Computed values

With harmonic transition-state theory on RPBE//rev-vdW-DF2, we obtain for the reaction Al(C2H5)(EtCp)* → Al(C2H5)* + (EtCp)* on Al/Ni-terminated NiAl(110) a log10 of the rate constant of the forward reaction in s⁻¹ at 200 °C of 7.7, a log10 of the rate constant of the forward reaction in s⁻¹ at 300 °C of 8.5, a log10 of the rate constant of the forward reaction in s⁻¹ at 400 °C of 9.1 and a lg(k_rev/s⁻¹) at 300 °C, site-normalised, unit coverages of 9.4.

Calculations on *CF₃CHO → *CF₃CO + *H over Ir(211) with harmonic transition-state theory on optB88-vdW//rev-vdW-DF2 (remark: the same calculation in rev-vdW-DF2 missed its lab check on barriers) yield a log10 of the rate constant of the forward reaction in s⁻¹ at 200 °C of 10.6, a log10 of the rate constant of the forward reaction in s⁻¹ at 300 °C of 11.0, a log10 of the rate constant of the forward reaction in s⁻¹ at 400 °C of 11.4, a lg(k_rev/s⁻¹) at 300 °C, site-normalised, unit coverages of 5.6 and a log10 of the fraction of gas-phase collisions with the surface that lead to reaction at 300 °C of 0.0.

Calculations on the surface reaction BCl* + H* → HCl* + B* on the Mo(110) surface with harmonic transition-state theory on optB88-vdW//rev-vdW-DF2 (remark: the same calculation in rev-vdW-DF2 missed its lab check on barriers; probably too high; only an estimate, as no saddle converged) yield a log10 of the forward reaction rate per site in s⁻¹ at unit coverages and 200 °C of -6.9, a log10 of the forward reaction rate per site in s⁻¹ at unit coverages and 300 °C of -3.1, a log10 of the forward reaction rate per site in s⁻¹ at unit coverages and 400 °C of -0.4 and a lg(k_rev/s⁻¹) at 300 °C, site-normalised, unit coverages of 11.8.

Calculations on the elementary step cyclo[C(C(CH₃)₂)CHCHC(CH₂)CHCH]* -> cyclo[C(C(CH₂)(CH₃))CHCHC(CH₂)CHCH]* + H* on the Ru(0001) surface with harmonic transition-state theory on optB88-vdW//rev-vdW-DF2 (remark: the same calculation in rev-vdW-DF2 missed its lab check on barriers) yield a log10 of the rate constant of the forward reaction in s⁻¹ at 200 °C of 8.1, a log10 of the rate constant of the forward reaction in s⁻¹ at 300 °C of 9.0, a log10 of the rate constant of the forward reaction in s⁻¹ at 400 °C of 9.7, a lg(k_rev/s⁻¹) at 300 °C, site-normalised, unit coverages of 5.0 and a log10 of the fraction of gas-phase collisions with the surface that lead to reaction at 300 °C of 0.0.

With harmonic transition-state theory on optB88-vdW//rev-vdW-DF2, we obtain for the reaction Mo(cyclo[CCHCHCHCHCH])(C6H6)* → Mo(C6H6)* + cyclo[CCHCHCHCHCH]* on Mo/N-terminated β-Mo2N(001) (remark: the same calculation in rev-vdW-DF2 missed its lab check on barriers; a much lower path may exist) a log10 of the rate constant of the forward reaction in s⁻¹ at 200 °C of -6.2, a log10 of the rate constant of the forward reaction in s⁻¹ at 300 °C of -2.9, a log10 of the rate constant of the forward reaction in s⁻¹ at 400 °C of -0.5 and a lg(k_rev/s⁻¹) at 300 °C, site-normalised, unit coverages of 2.6.

Calculations on the reaction CHOH* → HCO* + H* on Si-terminated PtSi(011) (axes b < a < c) with harmonic transition-state theory on r2SCAN+rVV10//rev-vdW-DF2 (remark: the same calculation in rev-vdW-DF2 missed its lab check on barriers) yield a log10 of the rate constant of the forward reaction in s⁻¹ at 200 °C of 9.3, a log10 of the rate constant of the forward reaction in s⁻¹ at 300 °C of 9.9, a log10 of the rate constant of the forward reaction in s⁻¹ at 400 °C of 10.3 and a lg(k_rev/s⁻¹) at 300 °C, site-normalised, unit coverages of 2.0.

Calculations on Ti(C₂H₅)Cl₃* → TiCl₃* + C₂H₅* on Al-terminated Al₃Ti(110) with harmonic transition-state theory on rev-vdW-DF2 (remark: this method missed its lab check on barriers) yield a log10 of the rate constant of the forward reaction in s⁻¹ at 200 °C of 7.2, a log10 of the rate constant of the forward reaction in s⁻¹ at 300 °C of 8.4, a log10 of the rate constant of the forward reaction in s⁻¹ at 400 °C of 9.3 and a lg(k_rev/s⁻¹) at 300 °C, site-normalised, unit coverages of 9.8.

Calculations on Hf(CH₃NCH₂)* → Hf* + CH₃NCH₂* on the Hf/N-terminated HfN(100) surface with harmonic transition-state theory on optB88-vdW//rev-vdW-DF2 (remark: the same calculation in rev-vdW-DF2 missed its lab check on barriers; the program warned about an electronic state) yield a log10 of the rate constant of the forward reaction in s⁻¹ at 200 °C of -3.4, a log10 of the rate constant of the forward reaction in s⁻¹ at 300 °C of -0.5, a log10 of the rate constant of the forward reaction in s⁻¹ at 400 °C of 1.5 and a lg(k_rev/s⁻¹) at 300 °C, site-normalised, unit coverages of 8.3.

With harmonic transition-state theory on rev-vdW-DF2, we obtain for the CH₃N(CH₂)CH₂CH₂N(CH₃)CH₃* fragmentation step giving CH₃N(CH₃)CH₂CH₂NCH₃* + CH₂* on a NiSi(111) slab with an Ni/Si mixed termination (remark: this method missed its lab check on barriers) a log10 of the rate constant of the forward reaction in s⁻¹ at 200 °C of 5.6, a log10 of the rate constant of the forward reaction in s⁻¹ at 300 °C of 7.0, a log10 of the rate constant of the forward reaction in s⁻¹ at 400 °C of 8.0 and a lg(k_rev/s⁻¹) at 300 °C, site-normalised, unit coverages of -2.5.

With harmonic transition-state theory on r2SCAN+rVV10//rev-vdW-DF2, we obtain for Cl loss from SiHCl₂* to give SiHCl* and Cl* on the Si-terminated (10-11) facet of hexagonal-phase MoSi₂ (remark: the same calculation in rev-vdW-DF2 missed its lab check on barriers) a log10 of the rate constant of the forward reaction in s⁻¹ at 200 °C of 11.6, a log10 of the rate constant of the forward reaction in s⁻¹ at 300 °C of 11.7, a log10 of the rate constant of the forward reaction in s⁻¹ at 400 °C of 11.8 and a lg(k_rev/s⁻¹) at 300 °C, site-normalised, unit coverages of 4.6.

With harmonic transition-state theory on rev-vdW-DF2, we obtain for the reaction AlH(N(CH3)3)* → AlH* + N(CH3)3* on Cu(111) (remark: this method missed its lab check on barriers) a log10 of the rate constant of the forward reaction in s⁻¹ at 200 °C of 6.7, a log10 of the rate constant of the forward reaction in s⁻¹ at 300 °C of 7.9, a log10 of the rate constant of the forward reaction in s⁻¹ at 400 °C of 8.7 and a lg(k_rev/s⁻¹) at 300 °C, site-normalised, unit coverages of 9.9.

With harmonic transition-state theory on r2SCAN+rVV10//rev-vdW-DF2, we obtain for the reaction SiF* + H* → HF* + Si* on Si-terminated NiSi2(111) (remark: the same calculation in rev-vdW-DF2 missed its lab check on barriers) a log10 of the forward reaction rate per site in s⁻¹ at unit coverages and 200 °C of -8.2, a log10 of the forward reaction rate per site in s⁻¹ at unit coverages and 300 °C of -4.5, a log10 of the forward reaction rate per site in s⁻¹ at unit coverages and 400 °C of -1.9 and a lg(k_rev/s⁻¹) at 300 °C, site-normalised, unit coverages of 5.3.

Calculations on the reaction Rh(cod)* → Rh(cyclo[CH2CH2CHCHCH2CHCHCH])* + H* on Rh(111) (cod: 1,5-cyclooctadiene) with harmonic transition-state theory on optB88-vdW//rev-vdW-DF2 (remark: the same calculation in rev-vdW-DF2 missed its lab check on barriers) yield a log10 of the rate constant of the forward reaction in s⁻¹ at 200 °C of 2.4, a log10 of the rate constant of the forward reaction in s⁻¹ at 300 °C of 4.2, a log10 of the rate constant of the forward reaction in s⁻¹ at 400 °C of 5.4 and a lg(k_rev/s⁻¹) at 300 °C, site-normalised, unit coverages of 4.8.

Calculations on the reaction CHCHCHCHCCHCHCH* → CHCHCHCHC* + CHCHCH* on Al-terminated θ-CuAl2(001) with harmonic transition-state theory on optB88-vdW//rev-vdW-DF2 (remark: the same calculation in rev-vdW-DF2 missed its lab check on barriers; the surface itself rearranges) yield a log10 of the rate constant of the forward reaction in s⁻¹ at 200 °C of 3.1, a log10 of the rate constant of the forward reaction in s⁻¹ at 300 °C of 4.8, a log10 of the rate constant of the forward reaction in s⁻¹ at 400 °C of 6.0 and a lg(k_rev/s⁻¹) at 300 °C, site-normalised, unit coverages of 2.0.

Calculations on the Ti(NH)Br₄* fragmentation step giving TiBr₄* + NH* on a TiN(100) slab with an N/Ti mixed termination with harmonic transition-state theory on r2SCAN+rVV10//rev-vdW-DF2 (remark: the same calculation in rev-vdW-DF2 missed its lab check on barriers) yield a log10 of the rate constant of the forward reaction in s⁻¹ at 200 °C of -11.3, a log10 of the rate constant of the forward reaction in s⁻¹ at 300 °C of -7.1, a log10 of the rate constant of the forward reaction in s⁻¹ at 400 °C of -4.2 and a lg(k_rev/s⁻¹) at 300 °C, site-normalised, unit coverages of -4.2.

Calculations on the reaction CH2CHC(O)CHCHCHCH* → CH2CHC(O)CHCHCHC* + H* on Ni(111) with harmonic transition-state theory on optB88-vdW//rev-vdW-DF2 (remark: the same calculation in rev-vdW-DF2 missed its lab check on barriers; close to its periodic image, so may depend on the cell's size) yield a log10 of the rate constant of the forward reaction in s⁻¹ at 200 °C of 7.7, a log10 of the rate constant of the forward reaction in s⁻¹ at 300 °C of 8.7, a log10 of the rate constant of the forward reaction in s⁻¹ at 400 °C of 9.4 and a lg(k_rev/s⁻¹) at 300 °C, site-normalised, unit coverages of 8.1.

Calculations on the reaction Ti(CH3C(CH2)CH3)Cl3* → TiCl3* + CH3C(CH2)CH3* on Al-terminated γ-TiAl(110) with harmonic transition-state theory on r2SCAN+rVV10//rev-vdW-DF2 (remark: the same calculation in rev-vdW-DF2 missed its lab check on barriers; the slab's lower magnetic state isn't used) yield a log10 of the rate constant of the forward reaction in s⁻¹ at 200 °C of 9.0, a log10 of the rate constant of the forward reaction in s⁻¹ at 300 °C of 9.8 and a log10 of the rate constant of the forward reaction in s⁻¹ at 400 °C of 10.3.

With harmonic transition-state theory on rev-vdW-DF2, we obtain for the loss of one H atom from adsorbed Co(CH₂CHCH₂)(CO)₃ to the Co/Si-terminated CoSi(100) surface, leaving Co(CH₂CHCH)(CO)₃* and H* (remark: this method missed its lab check on barriers) a log10 of the rate constant of the forward reaction in s⁻¹ at 200 °C of 9.0, a log10 of the rate constant of the forward reaction in s⁻¹ at 300 °C of 9.9, a log10 of the rate constant of the forward reaction in s⁻¹ at 400 °C of 10.5, a lg(k_rev/s⁻¹) at 300 °C, site-normalised, unit coverages of 6.3 and a log10 of the fraction of gas-phase collisions with the surface that lead to reaction at 300 °C of 0.0.

With harmonic transition-state theory on rev-vdW-DF2, we obtain for the reaction SiF3N(CH3)2* → SiF2N(CH3)2* + F* on Si-terminated TaSi2(10-12) (remark: this method missed its lab check on barriers; DFT didn't follow the whole path) a log10 of the rate constant of the forward reaction in s⁻¹ at 200 °C of 5.9, a log10 of the rate constant of the forward reaction in s⁻¹ at 300 °C of 6.8, a log10 of the rate constant of the forward reaction in s⁻¹ at 400 °C of 7.5, a lg(k_rev/s⁻¹) at 300 °C, site-normalised, unit coverages of 0.8 and a log10 of the fraction of gas-phase collisions with the surface that lead to reaction at 300 °C of -5.9.

With harmonic transition-state theory on RPBE//rev-vdW-DF2, we obtain for the reaction W((CH3)3CN)(N(CH3)2)2* → W((CH3)3CN)(N(CH3)2)* + N(CH3)2* on Si-terminated tetragonal WSi2(112) (remark: the barrier may be too low, as DFT didn't follow the whole path) a log10 of the rate constant of the forward reaction in s⁻¹ at 200 °C of 12.7, a log10 of the rate constant of the forward reaction in s⁻¹ at 300 °C of 12.8, a log10 of the rate constant of the forward reaction in s⁻¹ at 400 °C of 12.8 and a lg(k_rev/s⁻¹) at 300 °C, site-normalised, unit coverages of 1.2.

Calculations on HN(CH₃)₂(a) → CH₃NHCH₂(a) + H(a) on the Si-terminated (111) face of CoSi₂ with harmonic transition-state theory on RPBE//rev-vdW-DF2 yield a log10 of the rate constant of the forward reaction in s⁻¹ at 200 °C of -1.4, a log10 of the rate constant of the forward reaction in s⁻¹ at 300 °C of 1.0, a log10 of the rate constant of the forward reaction in s⁻¹ at 400 °C of 2.7, a lg(k_rev/s⁻¹) at 300 °C, site-normalised, unit coverages of 5.1 and a log10 of the fraction of gas-phase collisions with the surface that lead to reaction at 300 °C of -12.7.

Calculations on CH₃CCH(a) → CH₃CC(a) + H(a) on the Si-terminated (110) face of Mo₃Si with harmonic transition-state theory on rev-vdW-DF2 (remark: this method missed its lab check on barriers) yield a log10 of the rate constant of the forward reaction in s⁻¹ at 200 °C of 3.5, a log10 of the rate constant of the forward reaction in s⁻¹ at 300 °C of 5.2, a log10 of the rate constant of the forward reaction in s⁻¹ at 400 °C of 6.4, a lg(k_rev/s⁻¹) at 300 °C, site-normalised, unit coverages of 9.7 and a log10 of the fraction of gas-phase collisions with the surface that lead to reaction at 300 °C of 0.0.

Calculations on the transfer of the cyclic ligand from Ru(cyclo[CCHCHCHCH])* to the Al-terminated RuAl(100) surface, leaving a bare Ru adatom with harmonic transition-state theory on RPBE//rev-vdW-DF2 (remark: DFT didn't follow the whole path) yield a log10 of the rate constant of the forward reaction in s⁻¹ at 200 °C of 0.4, a log10 of the rate constant of the forward reaction in s⁻¹ at 300 °C of 2.7, a log10 of the rate constant of the forward reaction in s⁻¹ at 400 °C of 4.3 and a lg(k_rev/s⁻¹) at 300 °C, site-normalised, unit coverages of 8.3.

Calculations on the reaction C2H5* → C2H4* + H* on Al-terminated Al3Ta(110) with harmonic transition-state theory on r2SCAN+rVV10//rev-vdW-DF2 (remark: the same calculation in rev-vdW-DF2 missed its lab check on barriers) yield a log10 of the rate constant of the forward reaction in s⁻¹ at 200 °C of -0.5, a log10 of the rate constant of the forward reaction in s⁻¹ at 300 °C of 1.8, a log10 of the rate constant of the forward reaction in s⁻¹ at 400 °C of 3.5 and a lg(k_rev/s⁻¹) at 300 °C, site-normalised, unit coverages of 9.2.

Calculations on the surface reaction SiH₃CH₂CHCH₂* → SiH₂CH₂CHCH₂* + H* on the Si-terminated IrSi(011) surface (axes b < a < c) with harmonic transition-state theory on RPBE//rev-vdW-DF2 (remark: a pose with a barely broken bond is lower; it probably has a faster way to split) yield a log10 of the rate constant of the forward reaction in s⁻¹ at 200 °C of 6.8, a log10 of the rate constant of the forward reaction in s⁻¹ at 300 °C of 7.7 and a log10 of the rate constant of the forward reaction in s⁻¹ at 400 °C of 8.2.

With harmonic transition-state theory on optB88-vdW//rev-vdW-DF2, we obtain for the reaction Al(CH3)3* + ScI3* → Al(CH3)3I* + ScI2* on Al/Sc-terminated Al3Sc(111) (remark: the same calculation in rev-vdW-DF2 missed its lab check on barriers; the saddle is only one stage's, and another may be higher; DFT didn't follow the whole path) a log10 of the forward reaction rate per site in s⁻¹ at unit coverages and 200 °C of 3.0, a log10 of the forward reaction rate per site in s⁻¹ at unit coverages and 300 °C of 5.0 and a log10 of the forward reaction rate per site in s⁻¹ at unit coverages and 400 °C of 6.3.

With harmonic transition-state theory on optB88-vdW//rev-vdW-DF2, we obtain for the reaction cyclo[CH(SiI2)CHCHCHCH]* → (Cp)* + SiI2* on Ru/Si-terminated CsCl-type RuSi(110) (remark: the same calculation in rev-vdW-DF2 missed its lab check on barriers) a log10 of the rate constant of the forward reaction in s⁻¹ at 200 °C of 5.7, a log10 of the rate constant of the forward reaction in s⁻¹ at 300 °C of 7.2, a log10 of the rate constant of the forward reaction in s⁻¹ at 400 °C of 8.2 and a lg(k_rev/s⁻¹) at 300 °C, site-normalised, unit coverages of 10.6.

Calculations on the reaction SiCl3F* → SiCl2F* + Cl* on Si-terminated NbSi2(10-12) with harmonic transition-state theory on r2SCAN+rVV10//rev-vdW-DF2 (remark: the same calculation in rev-vdW-DF2 missed its lab check on barriers) yield a log10 of the rate constant of the forward reaction in s⁻¹ at 200 °C of 6.1, a log10 of the rate constant of the forward reaction in s⁻¹ at 300 °C of 7.2, a log10 of the rate constant of the forward reaction in s⁻¹ at 400 °C of 7.9, a lg(k_rev/s⁻¹) at 300 °C, site-normalised, unit coverages of -1.6 and a log10 of the fraction of gas-phase collisions with the surface that lead to reaction at 300 °C of -5.9.